- AgBi2TaTe2O10 [P-1], (110) face: r2SCAN meta-GGA surface energy 0.40 J/m2
- LaIr3B2 [P6/mmm], (10-11) face: r2SCAN+rVV10 surface energy 1.87 J/m2
- K2CuVSe4 [Fddd], (001) surface: r2SCAN meta-GGA surface energy 0.10 J/m2
- SnSi9 [Cc], (150) surface: r2SCAN meta-GGA (remark: may be polar) surface energy 1.50 J/m2
- ZrZn3Al4 [P4/mmm], (001) surface, another cut: r2SCAN meta-GGA surface energy 1.17 J/m2
- NaNO3 [P4332], (211) surface: r2SCAN+rVV10 surface energy 0.19 J/m2
- Cu2Ta4O11 [C2/c], (10-1) face: r2SCAN+U surface energy 1.09 J/m2
- Ir3Pt5P3 [I4_1md], (110) face: DFT (PBEsol) surface energy 1.85 J/m2
- Cu11Au7Si2 [Cm], (010) face: r2SCAN meta-GGA surface energy 1.23 J/m2
- KLa3SnTe3 [P2_1/m], (102) face: r2SCAN+rVV10 surface energy 0.57 J/m2
- NaMgZnAlTe4 [Pc], (210) face: r2SCAN meta-GGA surface energy 0.28 J/m2
- PbNb2O6 [C2/c], (110) surface: r2SCAN meta-GGA surface energy 0.67 J/m2
- Hf3SnN2 [P6_3/mmc], (20-23) face: r2SCAN meta-GGA surface energy 1.66 J/m2
- IrSiP3 [Pc], (100) surface: r2SCAN meta-GGA (remark: may be polar) surface energy 1.37 J/m2
- Tl2GeO3 [Cmc21], (110) surface: r2SCAN meta-GGA (remark: perhaps lowered by a distortion) surface energy 0.14 J/m2
- CoAlO3 [Pna2_1], (010) face, non-spin-polarized: r2SCAN meta-GGA surface energy 2.36 J/m2